{"formula": "bare InP(110)", "case": "band of the C-H stretch of CH3 bonded to N (the higher in wavenumber of 2 such; one mode per cell) at the reacting site after the step SiMe3(NMe2) → SiMe3* + NMe2*, 1.5 nm² cell", "xc": "rev-vdW-DF2", "remark": "the product may have lower forms", "harm. freq. [cm^-1]": 2865}
{"formula": "anatase TiO2 with 1 Y for Ti and 1 interstitial Li in 16 formula units", "case": "lowest arrangement found, stress-free, space group P1", "xc": "r²SCAN+rVV10", "remark": "not checked against measurements", "shortest unit-cell edge [Å]": 3.813, "second-longest lattice constant [Å]": 3.830, "largest unit cell length [Å]": 9.602, "V/f.u. [Å^3]": 35.05, "maximum displacement from an ideal lattice site [Å]": 0.33}
{"formula": "B diffusing outward at the Rh(110) surface", "case": "absorbed B (up to 2.15 Å deep) to adsorbed, each in its lowest-energy site, 1.6 atoms/nm²", "xc": "rev-vdW-DF2", "remark": "not checked against measurements; a host atom moved far off its site", "E_a (overall, without ZPE) [eV]": 0.19, "ZPE-corrected barrier minus uncorrected barrier [eV]": -0.01, "attempt frequency at 300 °C [s⁻¹]": 5.3e+12}
{"formula": "Re", "sg": "P63/mmc", "case": "free-standing 1.25 nm diameter [2-1-10] nanowire, 23 atoms per repeat, 300 K, current along the wire", "xc": "r²SCAN", "remark": "not checked against measurements", "ballistic conductance at E − E_F = -0.2 eV [G₀]": 16.8, "ballistic conductance at E − E_F = -0.1 eV [G₀]": 16.0, "ballistic conductance at E − E_F = +0.1 eV [G₀]": 18.2, "ballistic conductance at E − E_F = +0.2 eV [G₀]": 16.9}
{"formula": "Si2CN4", "sg": "Aea2", "case": "Sn-on-C substitution", "xc": "DD-RSH-CAM", "remark": "this charge state isn't settled", "nearest-neighbour Sn–N distance, charge state -4 [Å]": 1.96, "magnitude of the Sn displacement from its lattice site for defect charge -4 [Å]": 1.42}
{"formula": "GaN", "sg": "P6_3mc", "case": "substitutional Cu on the Ga site at a perfect basal ⟨a⟩ screw dislocation, Burgers vector 1/3⟨11-20⟩, line along ⟨11-20⟩, core structure: shuffle set, in the middle of a six-membered ring, one defect per 12.7 Å of line", "xc": "r²SCAN", "remark": "not checked against measurements", "charge transition level ε(0/-1) at the dislocation core, relative to the bulk VBM [eV]": 0.87, "Fermi level above the bulk VBM at which the defect in the bulk changes between charge states +1 and 0 [eV]": 0.18, "Fermi level above the bulk VBM at which the defect in the bulk changes between charge states 0 and -1 [eV]": 0.94, "Fermi level above the bulk VBM at which the defect in the bulk changes between charge states -1 and -2 [eV]": 2.28}
{"formula": "a-InGaO (In:Ga = 1:2)", "case": "O atom (bonded to 1 In and 2 Ga; 2.99 Å from the defect) at interstitial H (charge -1; as a hydroxyl; nearest metals Ga at 2.3 Å, Ga at 2.5 Å, In at 2.5 Å, Ga at 2.9 Å and In at 3.0 Å)", "xc": "r²SCAN", "remark": "such values missed their lab check; a learned potential made the glass; metals trap two of the electrons, and in HSE06 such forms are almost never as stable as charge +1; includes a lasting rearrangement of the glass", "¹⁷O quadrupole coupling C_Q (eQV_zz/h) [MHz]": 5.06, "EFG asymmetry parameter η": 0.60}
{"formula": "zinc-blende BN", "case": "C-C pair (C_N–C_N), global-minimum configuration found for each charge state", "xc": "r²SCAN", "remark": "not checked against measurements", "relaxation volume for q = -1, E_F at the VBM [Å^3]": 3.9, "relaxation volume for q = -1, E_F at the CBM [Å^3]": 3.4, "minimum dE_f/dε over defect orientations for biaxial tensile strain in the (001) plane, q = -1, E_F at the VBM [meV/%]": -187, "max. slope of formation energy vs. (001) biaxial tensile strain across orientational variants of the defect, q = -1, E_F = VBM [meV/%]": -81, "minimum ∂E_form/∂ε over orientations, uniaxial tension along [110] with lateral relaxation, charge state -1, Fermi level at E_v [meV/%]": -94, "formation energy change per unit tensile strain under [110] uniaxial stress, highest value over orientations, q = -1, E_F at the valence band maximum [meV/%]": 6}
{"formula": "OH⁻ etching of the Si-H bond of the SiH2(CH3)-H cluster (model for H-rich SiC or SiCO) in water", "case": "with 3 extra explicit water molecules and 1 M etchant, via an associative route", "xc": "ωB97M-V/SMD//B3LYP-D4", "remark": "this method missed its lab check", "Δ‡G at 25 °C (greatest increase from the reactants or any preceding local minimum) [kJ mol⁻¹]": 63.6, "log10 k (Eyring, per bond, k in s⁻¹, 25 °C, 1 M etchant)": 1.6, "log_10 of the per-bond second-order Eyring rate constant (M⁻¹ s⁻¹) at 25 °C in the dilute limit": 1.6}
{"formula": "glassy HfAl2O5", "case": "reaction Hf-O + H2 → Hf-H + H-O of one molecule with one Hf-O bond, at one representative 2.11 Å Hf–O bond, attacked Hf coordinated by 8 O, leaving O by 2 Al and 1 Hf at 106° and 113° to that bond", "xc": "r²SCAN+rVV10", "remark": "barely checked against measurements; a learned potential made the glass; other bonds change too; probably about 0.2 eV too low, to judge by coupled cluster on molecules; the search is unsure in glasses with a metal; the attacked bond doesn't fully break", "TS energy (relative to the isolated molecule and bare glass) [eV]": 2.40, "E_a (from the molecule's lowest state next to the bond) [eV]": 0.97}
{"formula": "wurtzite AlN", "sg": "P63mc", "case": "interstitial Fe, charge +3, 1 unpaired electron, no free-carrier scattering, 1e20 defects/cm³", "xc": "PBEsol (partly with r²SCAN force constants) + T-matrix and Boltzmann transport", "remark": "the same calculation in r2SCAN missed its lab check on dopants that give free carriers; the defect's scattering is probably a little low; leaves out scattering by the defect's spin or reorientation", "300 K lattice thermal conductivity k_⊥c [W m-1 K-1]": 140, "lattice thermal conductivity along the c axis at 300 K [W m-1 K-1]": 128}
{"formula": "ZrSiO4", "sg": "I4_1/amd", "case": "P-Y pair (P_Si–Y_Zr), charge 0, C2v symmetry, atom: the defect's P, with 4 O as neighbours", "xc": "r²SCAN", "Einstein frequency along the stiffest axis (all other atoms fixed) [cm^-1]": 801, "Einstein-oscillator wavenumber ν̃_E for one atom vibrating along its second-stiffest axis in an otherwise rigid lattice [cm^-1]": 740, "lowest vibrational wavenumber from the single-atom partial Hessian (all other atoms frozen) [cm^-1]": 693}